Calculated properties

Task: estimate the r2SCAN result for Au2In3Ag [R3m, rhombohedral].
Answer: DOS within ~0.2 eV of EF 0.313 states/eV per atom, unscreened plasma energy averaged over polarisation directions 7.013 eV, Drude ħω_p (ab-plane component) 7.282 eV, c-axis Drude plasma frequency 6.442 eV, orientation-averaged ρλ product 12.25 10⁻¹⁶ Ω m² and ρλ figure of merit for basal-plane transport 11.36 10⁻¹⁶ Ω m²

Q: What does r²SCAN+rVV10 give for NiAsTe [P3m1, trigonal]?
A: The DOS within ~0.2 eV of EF is 0.370 states/eV per atom and the average Fermi velocity is 7.914 10⁵ m/s.

Q: What does WC give for Zr2AuC [R-3m]?
A: The DOS within ~0.2 eV of EF is 0.871 states/eV per atom and the average Fermi velocity is 2.801 10⁵ m/s.

Task: estimate the LDA result for TiNbW2N4 [Pmm2, orthorhombic].
Answer: DOS within ~0.2 eV of EF 0.311 states/eV per atom

Task: estimate the HSE12s result for Ta5Ru [C2/m, monoclinic].
Answer: DOS within ~0.2 eV of EF 0.580 states/eV per atom

Q: What does PBEsol give for eta-AuSn4 [Ccce, orthorhombic] ((001)-plane biaxial strain: +1.6%, cell clamped out of plane)?
A: The DOS within ~0.2 eV of EF is 0.467 states/eV per atom, the energy difference ΔE with respect to the unstrained lattice is 5.481 meV atom⁻¹ and the avg. in-plane stress (+ = tension) is 2.075 GPa.

Task: estimate the LDA result for Ge2Se3 [R-3m, rhombohedral].
Answer: DOS within ~0.2 eV of EF 0.413 states/eV per atom

Task: estimate the r²SCAN+rVV10 result for ZrNb2Te6 [P-31m, trigonal].
Answer: DOS within ~0.2 eV of EF 0.600 states/eV per atom, arithmetic mean of the Voigt and Reuss shear moduli 23.95 GPa, VRH-averaged elastic modulus E 58.02 GPa, elastic stiffness c11 96.21 GPa, elastic stiffness c12 23.01 GPa and elastic stiffness c13 13.05 GPa

Task: estimate the MS-PBEl result for Zr2AuCu [Cmmm, orthorhombic].
Answer: DOS within ~0.2 eV of EF 0.994 states/eV per atom and average Fermi velocity 4.806 10⁵ m/s

Task: estimate the HSE06 result for LaAgPdAu [Pmmm].
Answer: DOS within ~0.2 eV of EF 0.387 states/eV per atom and average Fermi velocity 7.013 10⁵ m/s

Q: What does TM give for TaPt6Al [P4/mmm]?
A: The DOS within ~0.2 eV of EF is 0.207 states/eV per atom.

Q: What does r2SCAN give for HfTa3Rh4 [Cm, monoclinic] (+0.8% isotropic strain within the (001) plane)?
A: The DOS within ~0.2 eV of EF is 0.770 states/eV per atom.

Task: estimate the PBEsol result for La2NiCuC [P4/mmm, tetragonal].
Answer: DOS within ~0.2 eV of EF 0.832 states/eV per atom, arithmetic mean of the Voigt and Reuss shear moduli 35.48 GPa, VRH-averaged elastic modulus E 94.33 GPa, elastic stiffness c11 165.0 GPa, elastic stiffness c12 43.65 GPa and elastic stiffness c13 45.36 GPa

Q: What does HSEsol+SOC give for PtPd2Si2 [P4/mbm, tetragonal]?
A: The DOS within ~0.2 eV of EF is 0.124 states/eV per atom.

Q: What does LDA give for Sr2CoO3 [Immm, orthorhombic] (same cell size and shape as Ca2CoO3)?
A: The DOS within ~0.2 eV of EF is 0.588 states/eV per atom, the DOS spin polarization near EF is -77.46 % and the highest spin moment of any atom is 0.963 μB.

Q: What does HSE06 give for Ti4Ga3Hg [I4/mmm] (on the lattice of Ti4Cu3Hg)?
A: The DOS within ~0.2 eV of EF is 0.454 states/eV per atom.

Task: estimate the WC result for Ti2Se [P4/nmm].
Answer: DOS within ~0.2 eV of EF 0.999 states/eV per atom

Q: What does HSE06 give for Cu5Ga [Cmmm, orthorhombic] (+1% isotropic strain within the (001) plane)?
A: The DOS within ~0.2 eV of EF is 0.230 states/eV per atom, the energy difference ΔE with respect to the unstrained lattice is 1.113 meV atom⁻¹ and the avg. in-plane stress (+ = tension) is 0.731 GPa.

Task: estimate the r2SCAN result for Mg2In [P-62m, hexagonal] (remark: doubtful).
Answer: DOS within ~0.2 eV of EF 0.296 states/eV per atom

Q: What does LDA give for Lu3AlN [Pm-3m, cubic]?
A: The DOS within ~0.2 eV of EF is 0.348 states/eV per atom.

Task: estimate the HSE06 result for FeCu4S4 [I-42m, tetragonal] (at p = 1.5 GPa).
Answer: DOS within ~0.2 eV of EF 0.250 states/eV per atom, DOS spin polarization near EF 94.04 % and highest spin moment of any atom 3.581 μB

Task: estimate the r²SCAN+SOC result for YCoAl2 [Cmcm, orthorhombic] (+1% [100] uniaxial strain).
Answer: DOS within ~0.2 eV of EF 0.725 states/eV per atom, energy difference ΔE with respect to the unstrained lattice 0.730 meV atom⁻¹ and uniaxial normal stress (compression negative) 1.233 GPa

Q: What does AM05 give for Zr2PdAl3 [R-3m, rhombohedral]?
A: The DOS within ~0.2 eV of EF is 1.010 states/eV per atom.

Task: estimate the HSE06 result for LaYPtGe [Amm2].
Answer: DOS within ~0.2 eV of EF 0.332 states/eV per atom, average Fermi velocity 4.445 10⁵ m/s, arithmetic mean of the Voigt and Reuss shear moduli 35.32 GPa, VRH-averaged elastic modulus E 92.68 GPa, Hill-averaged Poisson ratio 0.312 and vL (polycrystal) 3.936 km/s

Task: estimate the OFR2 result for Hf2Ti3Rh [R-3m, rhombohedral].
Answer: DOS within ~0.2 eV of EF 1.331 states/eV per atom

Q: What does vdW-DF-cx give for Hf2TaSe4Te2 [P3m1, trigonal] (+0.5% [1-100] uniaxial strain)?
A: The DOS within ~0.2 eV of EF is 0.378 states/eV per atom.

Q: What does PBEsol give for TiNbIn2 [P4/mmm, tetragonal]?
A: The DOS within ~0.2 eV of EF is 0.556 states/eV per atom, the average Fermi velocity is 4.354 10⁵ m/s, the arithmetic mean of the Voigt and Reuss shear moduli is 57.59 GPa, the VRH-averaged elastic modulus E is 150.0 GPa, the elastic stiffness c11 is 163.0 GPa and the elastic stiffness c12 is 123.4 GPa.

Task: estimate the mBEEF result for Lu2SbTe [R3m, rhombohedral] (remark: doubtful: the cell isn't fully relaxed).
Answer: DOS within ~0.2 eV of EF 0.552 states/eV per atom and average Fermi velocity 3.872 10⁵ m/s

Task: estimate the PBEsol result for Ag5In [C2/m, monoclinic].
Answer: DOS within ~0.2 eV of EF 0.298 states/eV per atom

Task: estimate the BLYP result for PtNi4 [I4/m, tetragonal].
Answer: DOS within ~0.2 eV of EF 1.483 states/eV per atom, DOS spin polarization near EF -74.42 % and highest spin moment of any atom 0.627 μB

Task: estimate the r²SCAN-L result for Co2HfSi2 [I4/mmm, tetragonal].
Answer: DOS within ~0.2 eV of EF 0.483 states/eV per atom

Q: What does PBEsol give for PdPt7Ge2 [Cm, monoclinic] (remark: doubtful)?
A: The DOS within ~0.2 eV of EF is 0.572 states/eV per atom.